DFT results

| crystal | system | method | remark | O 1s XPS binding energy referred to the vacuum level of the surface before adsorption and calibrated to a single measured peak [eV] | O 1s binding energy shift relative to the substrate peak [eV] |
|---|---|---|---|---|---|
| a-SiO$_{2}$ with CH$_{3}$ bonded to surface Si at 4.1 groups/nm² | surface O atom (bonded to 2 Si, and to Hf of the adsorbate; 1.4 Å below the adsorbate-free surface's top heavy atom; one of 2 alike) beside intact adsorbed HfF4, adsorbate coverage of 0.69 per nm² | PBEsol ΔSCF on r2SCAN+rVV10 geometries | its lab check passed, but had no case like this; one small patch, and a learned potential made the glass | 537.59 | 0.28 |